Simulation summary

## CsKSiH6 (space group F-43m)
HSE06 results
formation energy: -0.20 eV atom⁻¹

## MgGa2Te4 (space group I-42m)
OFR2 results
remark: doubtful: it includes the strain energy of another functional's geometry
formation energy: -0.50 eV atom⁻¹

## TiInNi2O6 (space group R3)
PBEsol results
formation energy: -1.67 eV atom⁻¹

## Sc3SiTe2 (space group C2/m)
LDA results
remark: doubtful: it includes the strain energy of another functional's geometry
formation energy: -1.12 eV atom⁻¹

## MgAl2SnO6 (space group R3)
HSE06 results
formation energy: -2.65 eV atom⁻¹

## Zr5SeS3 (space group Cm)
SOGGA11 results
remark: doubtful: it includes the strain energy of another functional's geometry
formation energy: -1.37 eV atom⁻¹

## Ga6Te3SeS2 (space group Cm), 2D sheet, layer number N = 1
PET-OMat-S+D3(BJ) (machine-learned potential) results
formation energy: -0.39 eV atom⁻¹

## BaSr2Pd2 (space group Cmc2_1)
HSE06 results
remark: doubtful: it includes the strain energy of another functional's geometry
formation energy: -0.57 eV atom⁻¹

## SnGe3 (space group Cmcm)
r2SCAN+SOC results
formation energy: 0.04 eV atom⁻¹

## Sc8As3PSb4 (space group I4/mmm)
mBEEF results
remark: doubtful: it includes the strain energy of another functional's geometry
formation energy: -1.20 eV atom⁻¹

## La2GdAl3F18 (space group Immm)
PBEsol results
formation energy: -3.81 eV atom⁻¹

## CaPt3P (space group I4mm)
r2SCAN results
formation energy: -0.95 eV atom⁻¹

## K3Sb2 (space group C2/c)
PET-OMAD-S (machine-learned potential) results
formation energy: -0.40 eV atom⁻¹

## SrPdTe (space group P-6m2)
HSE06 results
remark: doubtful: it includes the strain energy of another functional's geometry
formation energy: -1.40 eV atom⁻¹

## In3BP4 (space group Pmm2)
PET-OMAD-S (machine-learned potential) results
formation energy: -0.07 eV atom⁻¹

## Al3Ga2NP4 (space group P1)
r2SCAN+D4 results
remark: doubtful: it includes the strain energy of another functional's geometry
formation energy: -0.72 eV atom⁻¹

## Co2Hf3Ge4 (space group C2/m)
r2SCAN results
formation energy: -0.50 eV atom⁻¹

## Ca2Pd (space group P-62m)
PET-OMat-S (machine-learned potential) results
formation energy: -0.52 eV atom⁻¹

## Fe12GaSn (space group P2/m)
r2SCAN results
formation energy: -0.02 eV atom⁻¹

## ordered Zr0.5Ti0.5Si2 (space group Pmma)
LDA results
remark: doubtful: it includes the strain energy of another functional's geometry
formation energy: -0.67 eV atom⁻¹

## V5Mo2 (space group C2/m)
LDA results
remark: doubtful: it includes the strain energy of another functional's geometry
formation energy: -0.08 eV atom⁻¹

## SrAlSiH (space group P3m1)
r2SCAN+D3(BJ) results
formation energy: -0.54 eV atom⁻¹

## Ti3MoRu2 (space group P4/mmm)
r2SCAN results
formation energy: -0.58 eV atom⁻¹

## NiNb2S4TeSe (space group P-1)
r2SCAN+D3(BJ) results
formation energy: -0.90 eV atom⁻¹